formula, symmetry, method, remark, result
CaAl2Te4, "I422, No. 97", DFT (PBEsol), without LO-TO splitting, top zone-centre optical mode 341 cm^-1
ScZrPd6, "P4/mmm, No. 123", DFT (r2SCAN), -, density of states N(E) averaged over approximately E_F ± 0.2 eV 0.253 states/eV per atom